{"formula": "NbPd2", "sg": "Immm", "xc": "r²SCAN", "transport spin polarization (negative if minority spins dominate) [%]": 0.00, "lowest Drude plasma frequency in any crystal direction [eV]": 4.47, "intraband plasma frequency maximised over crystal directions [eV]": 7.07, "ρλ [10⁻¹⁶ Ω m²]": 8.5, "ρ × λ (best axis) [10⁻¹⁶ Ω m²]": 6.1, "ρ × λ (worst-case axis) [10⁻¹⁶ Ω m²]": 15.6}
{"formula": "SrGa2Te4", "sg": "Cccm", "xc": "r²SCAN", "modulus of elasticity in shear [GPa]": 16, "modulus of elasticity in tension [GPa]": 40}
{"formula": "SbAsTe3", "sg": "C2/m", "case": "temperature: 900, bands: hse06, carriers: holes, doping: 19", "xc": "perturbation theory (r2SCAN)", "clamped-ion permittivity ε∞ used for AMSET transport calculations": 33.8}
{"formula": "Zr6MnTe2", "sg": "P-62m", "xc": "r2SCAN+DMFT at 600 K with no U on the anions and a fixed double counting, paramagnetic, from the conductivity under 0.5 eV", "ħω_p (DMFT, σ(ω) integrated from 0 to 0.5 eV) [eV]": 3.90}
{"formula": "Y4MgCo", "sg": "F-43m", "xc": "r²SCAN", "maximum local moment m_max [μB]": 0.78, "magnetization [T]": 0.00, "magnitude of the spin polarization at the Fermi level [%]": 0.00, "min(E_non-FM) − EFM [meV per magnetic atom]": -7}
{"formula": "ordered GeTe0.25S0.75", "sg": "P-1", "xc": "DD-r2SCANH with spin-orbit coupling", "computed band gap [eV]": 1.38}
{"formula": "Sr3Sc2Ge3O12 garnet", "xc": "HSE06", "total magnetic moment per atom [μB/atom]": 0.00}
{"formula": "pyrite-type MgTe2", "sg": "Pa-3", "xc": "G0W0@r2SCAN", "computed minimum direct G0W0 band gap without excitonic effects [eV]": 2.17}
{"formula": "RbSc(SeO3)2", "sg": "P63mc", "xc": "r²SCAN", "density ρ [g/cc]": 3.80, "E_hull (compound itself excluded from the hull) [meV atom⁻¹]": -55, "cohesive energy (E_coh) [eV/atom]": 4.58}
{"formula": "Nd2PbO", "sg": "I-42d", "case": "temperature: 300, grain: 20", "xc": "r²SCAN", "four-phonon contribution to the total scattering rate of heat-carrying phonons at 300 K (BTE, r2SCAN) [%]": 11.0, "phonon mean free path at which the normalized cumulative κL reaches 0.5 (BTE with r2SCAN, T = 300 K) [nm]": 3.6}
{"formula": "Ti6Ga2C", "sg": "P-3m1", "case": "(20-21) surface", "xc": "r²SCAN", "surface energy [J/m2]": 1.87}
{"formula": "BaMnTeO6", "sg": "P312", "xc": "r2SCAN+U", "formation energy from the elements [eV/atom]": -2.05}
{"formula": "Ho3Au3Sb4", "sg": "I-43d", "xc": "r²SCAN", "remark": "4f moments left out", "total magnetic moment per atom [μB/atom]": 0.00}
{"formula": "RuSi4P4", "sg": "P1", "xc": "r²SCAN", "total magnetic moment per atom [μB/atom]": 0.00}
{"formula": "AlVSe2O8", "sg": "P21/c", "xc": "r2SCAN+U+rVV10", "total magnetic moment per atom [μB/atom]": 0.00}
{"formula": "Li10BaMg2", "sg": "Fmmm", "xc": "anisotropic Eliashberg theory in r2SCAN", "anisotropic Migdal–Eliashberg critical temperature Tc (r²SCAN, SOC-corrected where applicable) [K]": 0.2}